the reaction CHNH* → HCN* + H* on Cu(111); optB88-vdW//rev-vdW-DF2 (remark: not checked against measurements); reaction energy at infinite separation of the adsorbed species: 0.26 eV
gas-phase reaction SiH3(OAc) → SiH3 + OAc; ωB97M-V//PBE0-D3(BJ) (remark: not checked against measurements); bond dissociation enthalpy (BDE) at 298 K: 485.2 kJ mol⁻¹; reaction Gibbs free energy at 298 K and 1 bar: 434 kJ mol⁻¹; reaction Gibbs free energy at 500 K and 1 bar: 399 kJ mol⁻¹; reaction Gibbs free energy at 700 K and 1 bar: 364 kJ mol⁻¹
antimony–hafnium neutral-atom pair in isolation, lowest electronic state found, relative to the separate atoms; scalar-relativistic LDA (remark: not checked against measurements; lacks spin-orbit coupling, which matters here); interaction potential at an internuclear distance of 1.8 Å: 6.831 eV; interaction potential at an internuclear distance of 2 Å: -0.056 eV; interaction potential at an internuclear distance of 2.2 Å: -3.076 eV; interaction potential at an internuclear distance of 2.4 Å: -4.067 eV
gaseous Mo(CO)6⁻, doublet, anion of: hexacarbonylmolybdenum; ωB97X-D3(BJ); charge on the Mo atom from Hirshfeld population analysis (HPA): 0.16 e; minimum Hirshfeld fragment charge of one carbonyl ligand: -0.31 e; highest Hirshfeld charge on any carbonyl ligand: -0.16 e; net Hirshfeld spin population at the Mo site: 0.10; minimum Hirshfeld spin population on a single CO ligand: 0.01; highest Hirshfeld spin population on one carbonyl ligand: 0.54
AlB2-type scandium diboride [#191]; DFT (r2SCAN) (remark: not checked against measurements); SF,open/SF,total: 87 %; closed electron pocket share of the Fermi surface area: 8 %; contribution of closed hole sheets to the total Fermi surface area: 5 %
a-InGaZnO (In:Ga:Zn = 4:2:3), O atom (bonded to 3 In and 1 Zn; 3.94 Å from the defect) at interstitial H (charge -1; as a hydroxyl; nearest metals In at 2.6 Å, In at 2.7 Å, In at 3.0 Å, Zn at 3.0 Å and In at 3.2 Å); DFT (r2SCAN) (remark: such values missed their lab check; a learned potential made the glass; metals trap two of the electrons, and in HSE06 such forms are almost never as stable as charge +1); ¹⁷O C_Q: -3.40 MHz; electric field gradient asymmetry parameter: 0.19
Cl at the Σ9 (221)[1-10] symmetric tilt grain boundary in bcc Mo, substituting on the most compressed Mo site, one solute atom per 0.89 nm²; DFT (r2SCAN) (remark: this method missed its lab check); solute segregation energy, referenced to a substitutional site in bulk Mo (negative values favour segregation): -2.37 eV
e + AlH(NH3) → H + Al(NH3)+ + 2e (dissociative ionization, gas phase); PBE0-D3(BJ)//ωB97X-D3(BJ) (remark: not checked against measurements); Eth (thermochemical, 0 K): 7.95 eV